[optB88-vdW//rev-vdW-DF2] OH* + * → H* + O* on Ru(10-11), with * a surface site (remark: not checked against measurements): reaction energy at infinite separation of the adsorbed species = -0.55 eV
[rev-vdW-DF2] elementary step cyclo[CH(O)CHCHCHCHCH]* → cyclo[CCH(O)CHCHCHCH]* + H* on the Mo(111) surface (remark: not checked against measurements): reaction energy at infinite separation of the adsorbed species = -0.24 eV